First-principles data

Within DFT-r2SCAN, the point defect v_S^0 (3-fold site) in GeMn4S8 [No. 166] (26-atom cell, from the pure elements) is found to have a formation enthalpy of 0.9 eV. AuBa2Cu [No. 160] was studied in DFT-PBEsol, where its lowest zone-center optical phonon frequency (negative if imaginary) equals 48.96 cm^-1. The (11-20) face of cadmium cyanamide [No. 166] (15.9 Å film) was studied in GAM, where its conduction band minimum below the vacuum level equals 2.7 eV. Within DFT-HSE06, the point defect Zr_Ta (site 3 of 3) in Ta5W3 [No. 123] (1 in 20) is found to have an electronic density of states near the Fermi level (within about 0.4 eV) of 0.791 states/eV per atom.